Calculated properties

Calculations on TiNi5As [P4/mmm] with PET-OMat-S (machine-learned potential) yield an enthalpy of formation of -0.36 eV per atom. Calculations on Sc3Ir2Hg3 [P-62m] with MACE-MPA-0 (machine-learned potential) yield an enthalpy of formation of -0.58 eV per atom. Calculations on CoAu6In2 [C2/m] with r2SCAN yield an enthalpy of formation of -0.06 eV per atom. With LDA, we obtain for tetragonal RbLiMgSe₂ [I-4m2, tetragonal] (remark: doubtful: it includes the strain energy of another functional's geometry) an enthalpy of formation of -1.31 eV per atom. Calculations on ThCr2Si2-type NpCo₂Si₂ with MACE-MPA-0 (machine-learned potential) (remark: not the ground state) yield an enthalpy of formation of -0.50 eV per atom. With MACE-MPA-0 (machine-learned potential), we obtain for orthorhombic Ba₂CoCuN₂ [Pmmm, orthorhombic] an enthalpy of formation of -0.33 eV per atom. Calculations on orthorhombic FeMnPtAu₅ [Pmm2, orthorhombic] with PBEsol yield an enthalpy of formation of 0.05 eV per atom. With HSE06, we obtain for hexagonal ZnSe [P6₃mc, hexagonal] (P63mc starting geometry (form 1)) (remark: doubtful: it includes the strain energy of another functional's geometry) an enthalpy of formation of -0.87 eV per atom. In the lab, ZnSe (F-43m) shows a formation enthalpy of -0.845 eV/atom (298 K). Calculations on tetragonal Pt₄In₃Ge [I4/mmm, tetragonal] with PBEsol yield an enthalpy of formation of -0.31 eV per atom. Calculations on orthorhombic HfZrLiCuSn₄ [Pmm2, orthorhombic] with r2SCAN yield an enthalpy of formation of -0.32 eV per atom. Calculations on IrCoNiSi6 [Imm2] with r2SCAN+rVV10 (remark: doubtful: it includes the strain energy of another functional's geometry) yield an enthalpy of formation of -0.47 eV per atom. With optB88-vdW, we obtain for monoclinic CaV₃O₈ [C2/m, monoclinic] (remark: doubtful: it includes the strain energy of another functional's geometry) an enthalpy of formation of -2.88 eV per atom. Calculations on orthorhombic Sr₂Co₂CuO₅ [Amm2, orthorhombic] with PBEsol (remark: doubtful) yield an enthalpy of formation of -1.62 eV per atom. With LDA, we obtain for tetragonal LaPd₄Al₂ [I4/mmm, tetragonal] (remark: doubtful: it includes the strain energy of another functional's geometry) an enthalpy of formation of -0.83 eV per atom. Calculations on hexagonal Mn₆NiAs₂ [P-62m, hexagonal] with PBEsol (remark: doubtful) yield an enthalpy of formation of -0.02 eV per atom. Calculations on rhombohedral AgSnAs [R-3m, rhombohedral] with SCAN (remark: doubtful: it includes the strain energy of another functional's geometry) yield an enthalpy of formation of 0.08 eV per atom. Calculations on orthorhombic ZrTi₂S [Cmcm, orthorhombic] with r2SCAN+SOC yield an enthalpy of formation of -1.00 eV per atom. Calculations on trigonal GaAl₅N₅Sb [P3m1, trigonal] with r2SCAN+rVV10 yield an enthalpy of formation of -1.31 eV per atom. Calculations on NbRu [P4/nmm] with MS-B86bl yield an enthalpy of formation of -0.10 eV per atom. Calculations on monoclinic CaTe₂O₅ [C2/c, monoclinic] with SevenNet-l3i5+D3(BJ) (machine-learned potential) yield an enthalpy of formation of -1.70 eV per atom. Calculations on tetragonal Ti₂SiPTe₂ [P-4m2, tetragonal] with LDA yield an enthalpy of formation of -0.80 eV per atom. With MACE-MPA-0 (machine-learned potential), we obtain for tetragonal Hf₃V₂C₃N₂ [I4/mmm, tetragonal] an enthalpy of formation of -1.06 eV per atom. With r2SCAN, we obtain for Na2LiSbS4 [I-4] (remark: doubtful: it relaxed to a cell whose proportions differ from the given one's by over 8%) an enthalpy of formation of -0.96 eV per atom. With PBEsol, we obtain for orthorhombic Au₃NbS₂Se₂ [Cmm2, orthorhombic] an enthalpy of formation of -0.34 eV per atom.